Simulation summary

Crystal; System; Method; Result
CsCl-type NiAl bicrystal with Sn-for-Al substitution at its Σ5 (310)[001] symmetric tilt boundary; solute concentration per unit boundary area: 1.29 nm⁻²; DFT-r2SCAN; "minimum Sn-Ni distance 2.65 Å; minimum Sn-Al distance 2.92 Å; additional expansion perpendicular to the boundary plane vs. the clean boundary 0.05 Å"
Sn on the Si site at the (110) twin boundary in MnP-type NiSi; solute concentration per unit boundary area: 2.94 nm⁻²; DFT-r2SCAN; "minimum Sn-Ni distance 2.46 Å; minimum Sn-Si distance 2.76 Å; net Bader charge of the Sn solute atom 0.55 e; additional expansion perpendicular to the boundary plane vs. the clean boundary 0.21 Å"